DFT results

crystal	symmetry	theory	formation enthalpy [eV per atom]
La2Sc2Ge2N	I4/mmm	DFT (PBEsol)	-1.24
CdInPS	R3m	PET-OMAD-S (machine-learned potential)	-0.41